Mo3V/Al2O3 stack | r²SCAN (remark: a learned potential made the glass; this method failed a lab check: effective work function on HfO₂) | effective metal work function 4.016 eV
crystalline W3VN4/HfO2 stack, with 4.5 interfacial O atoms per nm² | r²SCAN (remark: a learned potential made the glass; this method failed its lab check) | effective metal work function 5.023 eV
crystalline TaAlN2/HfO2 stack | r²SCAN (remark: a learned potential made the glass; this method failed its lab check) | effective metal work function 3.917 eV
crystalline AlV/HfO2 stack, with 4.5 interfacial O atoms per nm² | r²SCAN (remark: a learned potential made the glass; this method failed its lab check) | effective metal work function 3.981 eV
largely disordered IrSr/HfO2 stack | r²SCAN (remark: a learned potential made the glass; this method failed its lab check) | effective metal work function 3.487 eV
Au3Ca/Al2O3 stack | r²SCAN (remark: a learned potential made the glass; this method failed a lab check: effective work function on HfO₂) | effective metal work function 3.878 eV
Co3Ru/SiO2 stack | r²SCAN (remark: a learned potential made the glass) | effective metal work function 4.251 eV | work function Φ of the detached electrode 4.451 eV | rigid work of separation 0.833 J/m2
Mo on amorphous ZrO2 | r²SCAN (remark: a learned potential made the glass; this method failed a lab check: effective work function on HfO₂) | effective metal work function 4.065 eV
crystalline Re3Ni/HfSiO4 stack, with 7 interfacial O atoms per nm² | r²SCAN (remark: a learned potential made the glass; this method failed its lab check) | effective metal work function 5.513 eV
crystalline W3ScN4 on amorphous HfO2 with 2 O/nm² between them | r²SCAN (remark: a learned potential made the glass; this method failed its lab check) | effective metal work function 4.134 eV
InMo/Al2O3 stack | r²SCAN (remark: a learned potential made the glass; this method failed a lab check: effective work function on HfO₂) | effective metal work function 3.957 eV
crystalline W3Mo/ZrO2 stack, with 4.5 interfacial O atoms per nm² | r²SCAN (remark: a learned potential made the glass; this method failed its lab check) | effective metal work function 4.087 eV
largely disordered HfPt/HfO2 stack, with 4.5 interfacial O atoms per nm² | r²SCAN (remark: a learned potential made the glass; this method failed its lab check) | effective metal work function 3.788 eV
crystalline Pt3Ta/ZrO2 stack, with 7 interfacial O atoms per nm² | r²SCAN (remark: a learned potential made the glass; this method failed its lab check) | effective metal work function 5.387 eV
Lu3W on amorphous ZrO2 | r²SCAN (remark: a learned potential made the glass; this method failed a lab check: effective work function on HfO₂) | effective metal work function 3.573 eV
crystalline Ti3YC4 on amorphous ZrO2 | r²SCAN (remark: a learned potential made the glass; this method failed its lab check) | effective metal work function 3.413 eV